## bare Cu(111) versus amorphous Si2N2O with 1.7 NH2, 3.4 OH and 3.4 NH per nm², initial uptake of tetrakis(tert-butoxo)hafnium with no inhibitor, precursor at 10 Pa
transition-state theory on optB88-vdW//r²SCAN+rVV10 (no better than guessing on published processes) results
remark: r2SCAN+rVV10 missed its lab check on sticking probabilities; first steps on ideal surfaces, not a film's selectivity; one patch of a glass that a learned potential made; the slab has a lower form; this approach missed its lab check on selectivity
decadic logarithm of the uptake rate ratio r(Cu(111))/r(Si2N2O) at 150 °C: -0.5